[DFT-PBEsol] La2NiCuSi4 (C2), Pb substituting for Si (site 4 of 4), 1 in 16: density of states within about 0.4 eV of the Fermi energy = 0.338 states/eV per atom
[DFT-PBEsol] Mg3Ir2Cu (C2/m, no. 12), Ni_Ir, substituted fraction x = 1/8: density of states within about 0.4 eV of the Fermi energy = 0.301 states/eV per atom
[HSEsol] Ca5Ir3O12 (P-62m), Ga substituting for Ca (6-fold site), 1 in 10: density of states within about 0.4 eV of the Fermi energy = 0.266 states/eV per atom
[DFT-r2SCAN] LiZr3 (I4/mmm), W substituting for Li, 1 in 8: density of states within about 0.4 eV of the Fermi energy = 1.055 states/eV per atom
[r2SCAN+SOC] LaPdCd (P31m), neutral Cd-on-La antisite, 27-atom cell: density of states within about 0.4 eV of the Fermi energy = 0.648 states/eV per atom
[vdW-DF2] Zr3Pd5 (P4/mmm, no. 123), Cd_Pd (site 2 of 3), substituted fraction x = 1/20: density of states within about 0.4 eV of the Fermi energy = 0.667 states/eV per atom
[DFT-r2SCAN] Hf2Ni9Sn (P4/mmm, no. 123), neutral v_Sn, 48-atom host supercell: density of states within about 0.4 eV of the Fermi energy = 0.759 states/eV per atom
[DFT-r2SCAN] WAl12 (Im-3) (remark: doubtful): density of states within about 0.4 eV of the Fermi energy = 0.300 states/eV per atom
[r2SCAN+SOC] Hf3PdNiAuAl3 (P3), neutral Pd-on-Hf antisite, 27-atom cell: density of states within about 0.4 eV of the Fermi energy = 0.522 states/eV per atom
[HISS] CuPb2 (Fm-3m, no. 225) (remark: doubtful): density of states within about 0.4 eV of the Fermi energy = 0.524 states/eV per atom
[HSEsol] LaPtGe2 (P2_1/m, no. 11), neutral v_Pt, 32-atom host supercell: density of states within about 0.4 eV of the Fermi energy = 0.334 states/eV per atom
[optPBE-vdW] Rh2ZnSn4 (R-3m, no. 166): density of states within about 0.4 eV of the Fermi energy = 0.455 states/eV per atom